Simulation summary

## CsRb₂In₆ [I4/mmm]
r²SCAN results
magnetic moment per atom: 0.00 μB per atom

## Fe₂Ni₂PdAs₄ [P2₁/m]
r2SCAN+rVV10 results
magnetic moment per atom: 0.00 μB per atom

## KNa₂AcBi₂Se₆ [C2/m]
r2SCAN+rVV10 results
magnetic moment per atom: 0.00 μB per atom

## MoSi2O7 [P21]
r2SCAN+rVV10 results
magnetic moment per atom: 0.00 μB per atom

## Y2Zn2Se5 [Cm]
r2SCAN+rVV10 results
magnetic moment per atom: 0.00 μB per atom

## SnSe₇ [I4/mmm]
r2SCAN+rVV10 results
magnetic moment per atom: 0.00 μB per atom

## PtSiO₄ [I4₁md]
HSE06 results
magnetic moment per atom: 0.00 μB per atom

## GaSnF₇ [C222₁]
r2SCAN+U+rVV10 results
magnetic moment per atom: 0.00 μB per atom

## Be₆ZnC₂N₂ [R3̄m]
r²SCAN results
magnetic moment per atom: 0.00 μB per atom

## Hf₆V₂Ge [Amm2]
r²SCAN results
magnetic moment per atom: 0.00 μB per atom

## B₂O₂S [I4₁/amd]
r2SCAN+rVV10 results
magnetic moment per atom: 0.00 μB per atom

## BeGe2P2 [P1]
r2SCAN+rVV10 results
magnetic moment per atom: 0.00 μB per atom

## Sr2LaSi [P21/c]
r²SCAN results
magnetic moment per atom: 0.00 μB per atom

## Zn₂BeO₃ [P6₃mc]
r²SCAN results
magnetic moment per atom: 0.00 μB per atom

## CoGaSb2 [Pm]
r2SCAN+rVV10 results
magnetic moment per atom: 0.11 μB per atom

## Ca₂GaSnN₃ [P2₁/m]
HSE06 results
magnetic moment per atom: 0.00 μB per atom

## MnGe₂O₄(AsO₄) [P1]
HSE06 results
remark: the magnetic order is undecided
magnetic moment per atom: 0.00 μB per atom

## In₂AlO₄ [P2₁/m]
r²SCAN results
magnetic moment per atom: 0.00 μB per atom

## Ag2HgSnTe4 [I-42m]
r2SCAN+rVV10 results
magnetic moment per atom: 0.00 μB per atom

## Ti₂₀CrAl₁₁ [P4/mmm]
r²SCAN results
magnetic moment per atom: 0.00 μB per atom

## ZnBe₃Mo₄N₈ [Pm]
r²SCAN results
magnetic moment per atom: 0.00 μB per atom

## MgTi₂O₄ [R3m]
r²SCAN results
magnetic moment per atom: 0.00 μB per atom

## Co₃ZnGa₃ [Ia3̄d]
r²SCAN results
magnetic moment per atom: 0.29 μB per atom

## SrGaRuO₅ [C2/c]
r²SCAN results
magnetic moment per atom: 0.00 μB per atom

## Pt2SnVSe6 [P-1]
r2SCAN+rVV10 results
remark: the magnetic order is undecided
magnetic moment per atom: 0.20 μB per atom

## CaLaW2O7 [C2/c]
r2SCAN+U results
magnetic moment per atom: 0.27 μB per atom

## Mg2SnO4 [I4/mmm]
r2SCAN+rVV10 results
magnetic moment per atom: 0.00 μB per atom

## AlGe₂N₃ [P3m1]
r²SCAN results
magnetic moment per atom: 0.00 μB per atom

## SrCaAu₂As₂ [P3̄m1]
r2SCAN+rVV10 results
magnetic moment per atom: 0.00 μB per atom

## CaVO3 [P4mm]
HSE06 results
magnetic moment per atom: 0.00 μB per atom

## MnThN3 [Pm-3m]
PBEsol results
magnetic moment per atom: 0.00 μB per atom

## Nb₃N₄ [Pnnm]
r²SCAN results
magnetic moment per atom: 0.00 μB per atom